First-principles data

Sr9Sn3O2 (P-3m1, #164)
functional: G0W0 with spin-orbit coupling
calculated bandgap energy: 0.38 eV

ZnSnN2 (P-4m2, #115)
functional: r2SCAN meta-GGA
K_0: 154 GPa

Cu2CdGeSe2S2 (C2, #5)
functional: r2SCAN meta-GGA
E_f: -0.47 eV per atom

Cs2Ba4Sc20Hf2Ge6N17 (I4/mmm, #139)
functional: r2SCAN meta-GGA
surface energy for the energetically favored orientation and termination: 0.04 J/m2

Zn2PtO4 (Cm, #8)
functional: the study of doping limits (r²SCAN, against HSE06's band edges)
E_pin(p-type) − E_VBM: 1.04 eV
upper limit of the Fermi level under n-type doping, measured down from the CBM: 1.15 eV
min(n-type doping limit below CBM, p-type doping limit above VBM): 1.04 eV

Sc4Hf8Ta4C15 (R-3m, #166)
functional: r2SCAN meta-GGA
mean atomic volume: 12.5 Å³/atom

BaPo (Fm-3m, #225)
functional: r²SCAN+rVV10
K_0: 29 GPa

In2Ti4O9 (P-1, #2)
functional: r²SCAN+rVV10
net magnetization: 0.00 μB/atom

RbTaTeO6 (P2/c, #13)
functional: r2SCAN meta-GGA
formation energy of the most stable exchange antisite pair: 0.20 eV

NaLi5Ga7AlSb2Te12 (P1)
functional: DD-r²SCANH with spin-orbit coupling
calculated bandgap energy: 1.98 eV

Mg2IrSi (P63/mmc)
functional: r2SCAN meta-GGA
crystallographic density D_x: 6.72 g/cm³
decomposition energy ΔE_d (compound minus competing phases): -71 meV atom⁻¹
energy of cohesion: 4.45 eV per atom
density of states at the Fermi energy: 0.18 per eV per atom

ThTiN2 (Pnma, #62)
functional: r2SCAN meta-GGA
G: 128 GPa
E-modulus: 320 GPa

NiFeTi3Mo17S39 (P1, #1)
functional: r2SCAN meta-GGA
density of states at the Fermi energy: 0.14 per eV per atom

Gd15TiO24 (C2, #5)
functional: HSE06 hybrid DFT
calculated E_g^dir: 2.48 eV
calculated fundamental gap including spin–orbit effects: 2.33 eV

ScAl (Cmcm, #63)
functional: r2SCAN meta-GGA
mean atomic volume: 20.1 Å³/atom

LaY2SbN (Cmcm)
functional: r2SCAN meta-GGA
net magnetization: 0.00 μB/atom

ordered Ta0.8Nb0.2Re (Pm, #6), (100) slab
functional: r2SCAN meta-GGA
γ_surf: 3.27 J/m2

Zn2Zr7N10 (C2/m)
functional: r2SCAN meta-GGA
net magnetization: 0.00 μB/atom

BaLa9Al2N8 (P4mm)
functional: r2SCAN meta-GGA
crystallographic density D_x: 6.18 g/cm³
decomposition energy ΔE_d (compound minus competing phases): 33 meV atom⁻¹
energy of cohesion: 5.42 eV per atom
density of states at the Fermi energy: 0.30 per eV per atom

Li2Mo3S4 (P1, #1)
functional: r²SCANh
calculated bandgap energy: 2.18 eV

CsBaAu3 (Pmma, #51)
functional: r2SCAN meta-GGA
net magnetization: 0.00 μB/atom

Y4AgGe2Si3 (R-3m, #166)
functional: r2SCAN meta-GGA
E_f: -0.74 eV per atom

ZrWMn (Imma, #74)
functional: r2SCAN meta-GGA
K_0: 170 GPa

B2SO6 (C2, #5)
functional: HSE06 hybrid DFT
calculated E_g^dir: 8.71 eV